According to DFT-PBEsol, HfTiO₄ (I4̄m2) (remark: doubtful: the cell and its end members may not have kept one structure) has an energy relative to the composition-weighted average of TiO₂ and HfO₂ in their I41/amd forms of 25.35 meV per atom.
According to vdW-DF-C09, the (110) surface of zinc-blende BP (F-43m) (16.1 Å film) has a computed band gap of 0.41 eV. Experimentally, bulk BP (F-43m) has a band gap of 2.0 eV (298 K).